Within RPA+ on HSE06's orbitals, Ru migration by the interstitial mechanism in BN (zinc-blende, charge +2) (remark: this method missed its lab check) is found to have a migration barrier (in all three dimensions) of 3.71 eV.

Within RPA+ on r2SCAN's orbitals, N migration by the interstitial mechanism in SiGe (ordered zinc-blende, charge -1) (remark: r2SCAN's gap at that k-point is only 0.42 eV in one structure, and the RPA is unsure at small gaps) is found to have a migration barrier (in all three dimensions) of 1.09 eV.

Within r2SCAN on a learned potential's paths, Mg migration by the interstitial mechanism in Mg3ZnO4 (space group Cm) (charge: 2, path: the easiest) is found to have a migration barrier of 0.74 eV.

Within DFT (r2SCAN), Ag hopping between interstitial positions in bulk 2H-tungsten disulfide (1+ charge state) is found to have a migration barrier (within the (0 0 1) plane) of 0.55 eV.

Within r2SCAN+rVV10 on a learned potential's paths, Li hopping between interstitial positions in RbLiThS3 (space group Cmcm, orthorhombic) (ion charge: 1, path: the easiest) is found to have a migration barrier of 0.31 eV.

Within DFT (r2SCAN), N hopping between interstitial positions in rhombohedral yttrium oxyfluoride (3- charge state) (remark: In r2SCAN a form with the displaced host atom further from the guest, or the host further rearranged, lies up to 0.5 eV below the lowest compact form; In r2SCAN the search met a form with two or more host atoms on other elements' sites, 1.3 eV under the path's top) is found to have a migration barrier (within the (0 0 1) plane) of 2.26 eV and a upper bound on the migration barrier (in all three dimensions) of 2.98 eV.

Co hopping between interstitial positions in zinc-blende cadmium telluride (1+ charge state, unpaired electrons: 2) was studied in DFT (r2SCAN) (remark: The search reached its limit of time before it had tried every likely hop, so a lower path is likelier than usual), where its migration barrier (in all three dimensions) equals 0.23 eV.

Within hybrid DFT (HSE06), La hopping between interstitial positions in wurtzite gallium nitride (3+ charge state) (remark: In r2SCAN a form with the displaced host atom further from the guest, or the host further rearranged, lies up to 0.8 eV below the lowest compact form) is found to have a migration barrier (within the (0 0 1) plane) of 0.84 eV.

Within DFT (r2SCAN), F migration by the interstitial mechanism in HfSiO4 (zircon-type, charge +1) (remark: this method missed its lab check) is found to have a migration barrier (along [1 0 0]) of 1.71 eV.

Within RPA+ on HSE06's orbitals, Hf hopping between interstitial positions in zinc-blende gallium arsenide (1+ charge state, unpaired electrons: 3) (remark: The search reached its limit of time before it had tried every likely hop, so a lower path is likelier than usual; If the spin changes on the way, to 1 unpaired electrons, the barrier in r2SCAN could be as low as 0.88 eV) is found to have a migration barrier (in all three dimensions) of 1.82 eV.

V_O-mediated N_O diffusion in θ-aluminum oxide (1- charge state) was studied in RPA+ on r2SCAN's orbitals (remark: At the highest saddle the closed shell isn't the lowest electronic state; this method missed its lab check), where its migration barrier (along [0 1 0]) equals 4.82 eV.

Y vacancy hopping in Y5Mo2O12 (space group C2, monoclinic) (ion charge: 3, path: the easiest) was studied in r2SCAN+U on a learned potential's paths, where its migration barrier equals 2.99 eV.